Compound, Space group, Theory, E_f [eV/atom]
hP12-tungsten diboride, P63/mmc, r2SCAN, -0.33
LaAu4Sb, F-43m, r2SCAN, -0.49
RbGdTeS, R3m, r²SCAN+rVV10, -1.85
ScNbFe4, F-43m, r2SCAN, -0.10
Y4CuBi, P21/m, r2SCAN, -0.41
Sc2MgPt2, Immm, r2SCAN, -1.06
Ca5TeSe4, I4/m, r²SCAN+rVV10, -2.23
Rb2KPuF6, C2/m, r2SCAN, -3.41